Simulation summary

BiSbSeTe<sub>2</sub> [R3m, rhombohedral], freestanding sheet, 3 monolayers
functional: PBE+D3
remark: doubtful
electron affinity (EA): 4.48 eV